DFT results

We ran DFT-r2SCAN on CrVO4-type thallic phosphate and found that its energy of formation is -1.76 eV/atom. When LiAlV4O6 (space group C2, monoclinic) is calculated with r2SCAN+U, the energy of formation is -2.40 eV/atom. We ran DFT-r2SCAN on Hf3AlC2 MAX phase (space group P6_3/mmc, hexagonal) and found that its energy of formation is -0.90 eV/atom. We ran r2SCAN+rVV10 on PtPoO4 (space group P2_12_12, orthorhombic) and found that its energy of formation is -0.79 eV/atom.